Relaxed structures from a DFT study of interstitial Au at the perfect screw dislocation in Si (Fd-3m)

They can include metastable forms and reference structures, such as a clean host or a free molecule. Learned potentials proposed many of the starting structures, and made any amorphous part.

The defect in the dipole's cell (AuSi576, charge -1), relaxed in r2SCAN:
577
Lattice="20.3435 -18.8596 1.9249 19.8426 18.8596 -1.9245 0 0 15.3992" pbc="T T T"
Si 28.898 9.81 -0.979
Si 26.668 9.053 -0.763
Si 13.287 8.966 -0.674
Si 24.442 5.925 -0.583
Si 13.282 6.61 -0.621
Si 22.198 9.849 -0.557
Si 24.415 13.01 -0.589
Si 17.764 5.881 -0.469
Si 19.982 6.69 -0.473
Si 19.975 9.046 -0.502
Si 15.507 9.775 -0.542
Si 15.506 12.132 -0.496
Si 22.191 12.207 -0.491
Si 17.723 12.94 -0.434
Si 17.789 3.526 -0.338
Si 17.7 15.295 -0.292
Si 19.911 16.11 -0.283
Si 15.729 0.365 -0.037
Si 39.043 0.39 0.017
Si 19.839 18.462 -0.035
Si 32.48 0.331 0.121
Si 5.594 0.443 0.084
Si 13.508 -2.811 0.358
Si 5.484 2.788 0.363
Si 34.512 3.482 0.39
Si 24.82 -3.358 0.476
Si 32.285 2.676 0.509
Si 11.323 -3.702 0.64
Si 7.717 3.508 0.614
Si 11.312 -6.021 0.711
Si 7.712 5.883 0.715
Si 27.185 -2.74 0.845
Si 30.02 6.633 0.801
Si 29.156 -9.04 0.944
Si 29.161 -6.679 0.901
Si 30.021 9 0.893
Si 9.06 -6.69 1.03
Si 27.809 3.427 0.991
Si 27.807 5.817 1.041
Si 9.934 9.004 1.002
Si 9.93 6.643 1.064
Si 12.175 9.733 1.227
Si 25.551 9.846 1.199
Si 31.391 -5.951 1.256
Si 28.56 -0.735 1.25
Si 14.41 5.845 1.35
Si 23.322 9.064 1.345
Si 25.549 12.211 1.283
Si 31.386 -3.599 1.363
Si 6.764 -2.664 1.376
Si 12.203 2.676 1.351
Si 25.577 2.712 1.407
Si 16.632 6.648 1.433
Si 23.328 6.706 1.356
Si 16.627 9.005 1.397
Si 18.847 9.812 1.426
Si 14.395 12.903 1.432
Si 4.545 -3.486 1.497
Si 14.423 3.487 1.487
Si 21.104 5.911 1.454
Si 18.839 12.168 1.483
Si 21.056 12.974 1.46
Si 33.599 -2.811 1.595
Si 10.281 -0.55 1.602
Si 18.913 2.742 1.616
Si 21.124 3.555 1.572
Si 21.027 15.327 1.612
Si 25.588 0.343 1.655
Si 16.776 -0.429 1.943
Si 23.388 -0.366 1.876
Si 2.189 0.419 1.91
Si 12.401 0.352 1.879
Si 18.979 0.391 1.88
Si 33.586 -0.469 1.978
Si 6.672 -0.339 2.031
Si 35.77 0.363 1.988
Si 19.151 -16.117 2.183
Si 21.364 -15.303 2.204
Si 21.307 -3.528 2.209
Si 16.837 -2.782 2.183
Si 21.348 -12.948 2.335
Si 19.106 -6.691 2.34
Si 14.625 -3.59 2.287
Si 23.518 -2.703 2.28
Si 35.655 2.712 2.267
Si 4.357 3.575 2.29
Si 16.887 -12.212 2.371
Si 23.565 -12.148 2.414
Si 16.885 -9.854 2.42
Si 19.108 -9.047 2.384
Si 14.635 -5.946 2.417
Si 21.325 -5.88 2.358
Si 14.663 -13.016 2.455
Si 23.57 -9.791 2.451
Si 10.156 -2.774 2.507
Si 31.137 3.452 2.541
Si 12.413 -9.103 2.609
Si 25.787 -8.994 2.599
Si 12.419 -6.751 2.621
Si 25.804 -6.642 2.554
Si 8.811 2.867 2.661
Si 31.141 5.823 2.67
Si 28.068 -6.018 2.839
Si 28.131 -3.704 2.788
Si 8.707 0.56 2.935
Si 28.889 2.751 2.947
Si 28.897 9.811 2.867
Si 7.939 -5.869 3.022
Si 26.689 6.64 3.026
Si 7.948 -3.499 3.149
Si 11.062 5.843 3.058
Si 26.678 9.017 3.069
Si 32.534 -6.785 3.169
Si 28.669 0.438 3.247
Si 11.06 3.478 3.187
Si 13.288 6.623 3.244
Si 13.287 8.98 3.198
Si 24.411 13.001 3.246
Si 30.292 -2.835 3.322
Si 24.473 3.544 3.343
Si 24.453 5.903 3.258
Si 19.971 9.039 3.344
Si 15.51 9.777 3.314
Si 22.194 9.842 3.286
Si 17.756 5.873 3.378
Si 19.976 6.683 3.371
Si 15.506 12.132 3.366
Si 22.189 12.199 3.354
Si 17.722 12.943 3.424
Si 34.726 -3.602 3.502
Si 3.393 -2.715 3.482
Si 15.56 2.699 3.466
Si 22.248 2.77 3.507
Si 17.776 3.516 3.505
Si 36.934 -2.785 3.584
Si 17.696 15.299 3.571
Si 19.905 16.114 3.577
Si 3.233 -0.375 3.827
Si 20.097 -0.398 3.825
Si 26.595 -0.438 3.756
Si 36.918 -0.432 3.85
Si 15.598 0.356 3.817
Si 22.285 0.42 3.771
Si 13.375 -0.461 3.925
Si 32.485 0.336 3.948
Si 5.4 0.437 3.902
Si 39.108 0.39 3.869
Si 19.841 18.462 3.863
Si 22.49 -16.09 4.104
Si 18.029 -15.338 4.143
Si 17.962 -3.566 4.122
Si 20.174 -2.748 4.099
Si 13.493 -2.805 4.205
Si 5.47 2.795 4.216
Si 34.517 3.484 4.25
Si 18.011 -12.982 4.276
Si 24.687 -12.932 4.343
Si 20.23 -12.176 4.271
Si 20.225 -9.82 4.313
Si 15.762 -6.728 4.329
Si 22.44 -6.662 4.313
Si 17.981 -5.922 4.257
Si 24.638 -3.509 4.274
Si 30.399 -0.633 4.325
Si 13.532 -12.253 4.424
Si 15.759 -9.086 4.36
Si 22.446 -9.019 4.361
Si 24.661 -5.865 4.427
Si 26.863 -2.732 4.437
Si 32.294 2.673 4.382
Si 26.911 -12.157 4.521
Si 13.538 -9.897 4.489
Si 26.916 -9.805 4.545
Si 11.268 -5.907 4.545
Si 11.261 -3.531 4.453
Si 7.656 3.681 4.503
Si 7.672 5.999 4.586
Si 30.014 6.641 4.653
Si 30.021 9.006 4.738
Si 29.162 -9.112 4.829
Si 29.189 -6.777 4.801
Si 9.053 -6.681 4.883
Si 27.789 5.875 4.944
Si 9.931 6.638 4.926
Si 9.946 8.987 4.877
Si 27.783 3.506 4.966
Si 25.544 9.848 5.022
Si 31.427 -6.06 5.083
Si 12.171 9.758 5.105
Si 25.539 12.209 5.12
Si 31.447 -3.741 5.182
Si 6.773 -2.695 5.195
Si 12.211 2.646 5.23
Si 14.411 5.826 5.203
Si 23.324 6.702 5.19
Si 16.631 9 5.248
Si 23.32 9.061 5.185
Si 4.552 -3.501 5.334
Si 25.558 2.758 5.287
Si 14.431 3.465 5.343
Si 21.1 5.91 5.296
Si 16.632 6.641 5.285
Si 18.851 9.81 5.274
Si 18.847 12.168 5.332
Si 14.391 12.91 5.293
Si 21.065 12.98 5.306
Si 33.615 -2.822 5.441
Si 21.117 3.556 5.412
Si 8.684 0.531 5.457
Si 18.904 2.74 5.457
Si 21.041 15.336 5.458
Si 25.538 0.408 5.627
Si 6.565 -0.372 5.736
Si 16.772 -0.434 5.741
Si 23.351 -0.381 5.749
Si 18.959 0.387 5.699
Si 33.658 -0.461 5.777
Si 2.201 0.42 5.822
Si 35.824 0.359 5.811
Si 12.295 0.32 5.871
Si 19.164 -16.119 6.031
Si 16.83 -2.783 6.021
Si 21.376 -15.309 6.053
Si 14.62 -3.595 6.13
Si 21.282 -3.533 6.068
Si 23.491 -2.719 6.128
Si 35.672 2.704 6.111
Si 4.357 3.578 6.147
Si 21.356 -12.954 6.186
Si 16.883 -12.212 6.223
Si 19.1 -9.05 6.237
Si 19.093 -6.695 6.197
Si 21.311 -5.888 6.212
Si 14.661 -13.018 6.315
Si 23.574 -12.152 6.267
Si 16.879 -9.855 6.274
Si 23.568 -9.797 6.302
Si 14.636 -5.949 6.257
Si 12.408 -9.093 6.43
Si 25.796 -9.022 6.445
Si 12.412 -6.735 6.422
Si 25.791 -6.662 6.39
Si 8.82 2.752 6.371
Si 31.119 3.474 6.399
Si 28.011 -3.54 6.472
Si 10.167 -2.886 6.5
Si 31.136 5.845 6.522
Si 28.023 -5.901 6.606
Si 28.894 9.816 6.714
Si 10.263 -0.581 6.778
Si 30.4 -0.626 6.756
Si 7.922 -5.868 6.874
Si 28.879 2.772 6.905
Si 11.048 5.831 6.912
Si 26.644 6.734 6.871
Si 26.656 9.079 6.914
Si 7.919 -3.502 7.025
Si 30.258 -2.93 7.011
Si 11.031 3.466 7.017
Si 13.293 8.956 7.041
Si 32.518 -6.748 7.066
Si 24.432 5.932 7.107
Si 13.285 6.601 7.089
Si 22.198 9.855 7.127
Si 24.419 13.008 7.096
Si 24.436 3.575 7.205
Si 17.764 5.879 7.228
Si 19.982 6.689 7.219
Si 19.977 9.045 7.193
Si 15.511 9.772 7.163
Si 15.511 12.13 7.214
Si 22.193 12.21 7.201
Si 3.415 -2.713 7.323
Si 15.579 2.704 7.325
Si 17.727 12.939 7.271
Si 34.713 -3.595 7.364
Si 36.919 -2.78 7.447
Si 22.221 2.774 7.356
Si 17.787 3.525 7.356
Si 17.706 15.295 7.414
Si 19.914 16.112 7.421
Si 26.601 -0.399 7.595
Si 22.214 0.422 7.617
Si 13.566 -0.454 7.74
Si 3.371 -0.371 7.694
Si 20.029 -0.4 7.673
Si 36.854 -0.431 7.732
Si 32.401 0.305 7.663
Si 15.728 0.362 7.658
Si 39.048 0.389 7.736
Si 19.835 18.463 7.682
Si 5.595 0.445 7.789
Si 28.701 0.566 7.798
Si 22.489 -16.086 7.968
Si 18.039 -15.336 7.989
Si 17.943 -3.563 7.974
Si 20.15 -2.748 7.954
Si 18.015 -12.981 8.123
Si 20.233 -12.175 8.117
Si 17.969 -5.918 8.111
Si 24.633 -3.501 8.116
Si 13.512 -2.812 8.057
Si 5.484 2.791 8.066
Si 34.516 3.474 8.083
Si 24.692 -12.926 8.205
Si 20.226 -9.82 8.161
Si 15.754 -9.08 8.212
Si 22.447 -9.015 8.21
Si 15.75 -6.723 8.182
Si 22.44 -6.658 8.163
Si 32.294 2.652 8.195
Si 13.524 -12.229 8.273
Si 13.526 -9.865 8.337
Si 24.662 -5.859 8.267
Si 11.326 -3.701 8.338
Si 26.85 -2.696 8.271
Si 7.717 3.512 8.317
Si 26.907 -12.128 8.421
Si 26.912 -9.778 8.423
Si 11.313 -6.02 8.409
Si 7.712 5.888 8.42
Si 30.016 6.676 8.505
Si 29.15 -6.682 8.601
Si 30.026 9.034 8.592
Si 29.151 -9.045 8.657
Si 9.06 -6.686 8.726
Si 9.93 9.018 8.708
Si 27.728 3.71 8.777
Si 27.755 6.025 8.777
Si 9.928 6.652 8.77
Si 31.366 -5.915 8.94
Si 12.168 9.757 8.922
Si 25.543 9.87 8.887
Si 23.309 6.738 9.035
Si 23.315 9.088 9.032
Si 25.547 12.227 8.974
Si 31.335 -3.542 9.051
Si 6.767 -2.664 9.073
Si 12.207 2.671 9.055
Si 25.548 2.807 9.127
Si 14.416 5.84 9.054
Si 21.097 5.917 9.15
Si 16.637 6.646 9.134
Si 16.633 9.003 9.098
Si 18.853 9.81 9.125
Si 14.383 12.917 9.127
Si 4.549 -3.488 9.19
Si 14.427 3.482 9.189
Si 18.844 12.165 9.183
Si 21.062 12.972 9.158
Si 33.567 -2.802 9.286
Si 10.285 -0.549 9.3
Si 18.903 2.743 9.314
Si 21.111 3.561 9.27
Si 21.032 15.325 9.311
Si 25.455 0.441 9.414
Si 33.438 -0.462 9.627
Si 16.758 -0.43 9.648
Si 23.297 -0.371 9.572
Si 12.406 0.349 9.58
Si 2.187 0.421 9.621
Si 18.951 0.392 9.59
Si 6.677 -0.339 9.73
Si 35.67 0.357 9.666
Si 19.158 -16.117 9.886
Si 21.369 -15.3 9.908
Si 21.283 -3.528 9.917
Si 16.842 -2.781 9.892
Si 21.35 -12.945 10.038
Si 19.098 -6.692 10.044
Si 14.629 -3.586 9.991
Si 23.488 -2.704 9.973
Si 35.654 2.709 9.959
Si 4.36 3.584 9.993
Si 16.884 -12.214 10.07
Si 23.568 -12.14 10.118
Si 16.881 -9.856 10.121
Si 19.103 -9.049 10.086
Si 14.64 -5.94 10.119
Si 21.316 -5.882 10.063
Si 14.66 -13.021 10.151
Si 23.57 -9.781 10.154
Si 25.791 -6.618 10.245
Si 10.159 -2.772 10.206
Si 28.693 0.631 10.219
Si 31.151 3.498 10.212
Si 12.419 -9.085 10.308
Si 25.788 -8.973 10.301
Si 12.424 -6.737 10.322
Si 28.009 -3.488 10.341
Si 8.813 2.867 10.361
Si 31.157 5.862 10.359
Si 28.024 -5.856 10.454
Si 8.711 0.561 10.633
Si 28.879 2.915 10.608
Si 28.9 9.836 10.572
Si 7.941 -5.864 10.719
Si 7.951 -3.496 10.848
Si 11.063 5.845 10.756
Si 26.649 6.763 10.755
Si 26.66 9.104 10.786
Si 32.513 -6.751 10.858
Si 11.063 3.479 10.886
Si 24.424 5.984 10.945
Si 13.289 6.63 10.938
Si 13.285 8.991 10.887
Si 30.194 -2.729 10.962
Si 24.42 3.647 11.024
Si 19.974 9.04 11.046
Si 15.51 9.782 11.01
Si 22.196 9.845 10.988
Si 24.415 12.998 10.951
Si 17.759 5.873 11.08
Si 19.978 6.685 11.074
Si 15.501 12.14 11.057
Si 22.191 12.2 11.055
Si 17.72 12.945 11.118
Si 34.712 -3.584 11.191
Si 3.399 -2.72 11.18
Si 15.563 2.699 11.17
Si 22.23 2.787 11.207
Si 17.777 3.517 11.209
Si 36.921 -2.777 11.277
Si 26.713 -0.278 11.272
Si 17.692 15.302 11.261
Si 19.904 16.112 11.272
Si 3.24 -0.378 11.527
Si 20.082 -0.39 11.529
Si 36.839 -0.425 11.541
Si 15.598 0.358 11.528
Si 22.26 0.434 11.484
Si 19.828 18.463 11.545
Si 13.377 -0.459 11.63
Si 5.405 0.439 11.601
Si 39.056 0.39 11.566
Si 30.132 -0.424 11.653
Si 32.35 0.351 11.653
Si 22.493 -16.087 11.809
Si 18.03 -15.339 11.839
Si 17.976 -3.558 11.835
Si 20.191 -2.737 11.823
Si 13.496 -2.802 11.908
Si 5.473 2.798 11.915
Si 34.524 3.497 11.932
Si 18.012 -12.981 11.974
Si 24.691 -12.92 12.046
Si 20.232 -12.168 11.971
Si 20.233 -9.809 12.014
Si 15.77 -6.717 12.032
Si 22.458 -6.633 12.017
Si 17.99 -5.912 11.965
Si 24.658 -3.441 11.971
Si 13.544 -12.23 12.117
Si 15.768 -9.073 12.061
Si 22.455 -8.996 12.063
Si 24.68 -5.811 12.126
Si 26.862 -2.58 12.111
Si 32.303 2.7 12.051
Si 26.914 -12.136 12.222
Si 13.548 -9.877 12.188
Si 26.917 -9.777 12.245
Si 11.273 -5.895 12.246
Si 11.264 -3.522 12.154
Si 7.658 3.687 12.2
Si 7.673 6.006 12.28
Si 30.036 6.671 12.35
Si 30.033 9.028 12.437
Si 29.146 -9.024 12.501
Si 29.15 -6.657 12.451
Si 9.937 9.023 12.546
Si 9.058 -6.663 12.586
Si 27.779 3.632 12.603
Si 27.794 5.966 12.621
Si 9.928 6.665 12.607
Si 31.399 -5.981 12.752
Si 31.416 -3.649 12.809
Si 12.165 9.782 12.783
Si 25.54 9.863 12.758
Si 25.537 12.219 12.84
Si 6.775 -2.695 12.895
Si 12.213 2.646 12.929
Si 25.548 2.896 12.916
Si 14.412 5.83 12.898
Si 23.318 6.717 12.908
Si 16.63 9.002 12.945
Si 23.316 9.072 12.897
Si 4.555 -3.504 13.035
Si 14.432 3.468 13.042
Si 21.099 5.915 13.004
Si 16.633 6.643 12.984
Si 18.851 9.811 12.974
Si 18.845 12.169 13.028
Si 14.382 12.919 12.981
Si 21.066 12.976 13.007
Si 33.597 -2.798 13.122
Si 25.615 0.594 13.144
Si 21.115 3.561 13.122
Si 8.688 0.532 13.154
Si 18.906 2.743 13.163
Si 21.039 15.333 13.155
Si 6.57 -0.372 13.434
Si 23.454 -0.313 13.396
Si 18.97 0.392 13.415
Si 16.781 -0.429 13.451
Si 33.532 -0.45 13.493
Si 2.193 0.418 13.511
Si 35.733 0.362 13.512
Si 12.295 0.321 13.575
Si 19.158 -16.117 13.732
Si 16.836 -2.778 13.728
Si 29.039 0.333 13.749
Si 21.372 -15.305 13.754
Si 14.625 -3.588 13.833
Si 21.356 -3.489 13.789
Si 35.655 2.712 13.808
Si 4.356 3.578 13.845
Si 21.359 -12.946 13.886
Si 16.89 -12.2 13.921
Si 19.116 -9.03 13.938
Si 19.122 -6.671 13.9
Si 21.347 -5.85 13.921
Si 23.584 -2.64 13.862
Si 14.668 -13.005 14.007
Si 23.578 -12.138 13.968
Si 16.892 -9.841 13.973
Si 23.58 -9.777 14.003
Si 14.642 -5.941 13.959
Si 12.419 -9.076 14.13
Si 25.805 -8.984 14.147
Si 12.419 -6.722 14.123
Si 25.813 -6.611 14.093
Si 8.821 2.754 14.066
Si 31.17 3.501 14.055
Si 28.055 -3.422 14.197
Si 10.166 -2.883 14.201
Si 31.163 5.861 14.217
Si 28.03 -5.811 14.31
Si 28.976 2.663 14.329
Si 10.263 -0.578 14.481
Si 7.922 -5.864 14.581
Si 11.045 5.842 14.596
Si 26.668 6.697 14.6
Si 32.503 -6.721 14.735
Si 7.919 -3.499 14.728
Si 30.331 -2.926 14.714
Si 11.03 3.475 14.707
Si 24.457 3.572 14.908
Si 34.706 -3.586 15.047
Si 3.414 -2.717 15.023
Au 26.939 0.026 15.043
Si 15.579 2.707 15.026
Si 36.915 -2.778 15.134
Si 22.24 2.78 15.057
Si 30.417 -0.685 15.262
Si 22.299 0.43 15.303
Si 13.567 -0.453 15.444
Si 3.369 -0.374 15.384
Si 20.093 -0.389 15.368
Si 36.847 -0.427 15.403
Si 22.487 -16.087 15.665
Si 18.031 -15.332 15.688
Si 17.961 -3.553 15.673
Si 20.174 -2.737 15.654
Si 18.018 -12.973 15.822
Si 20.24 -12.16 15.816
Si 17.98 -5.909 15.809
Si 24.693 -12.925 15.901
Si 20.248 -9.796 15.86
Si 15.764 -9.07 15.911
Si 22.474 -8.976 15.91
Si 15.76 -6.714 15.881
Si 22.5 -6.602 15.867
Si 13.542 -12.214 15.97
Si 13.538 -9.854 16.035
Si 24.74 -5.762 15.981
Si 26.909 -12.126 16.116
Si 26.917 -9.774 16.116
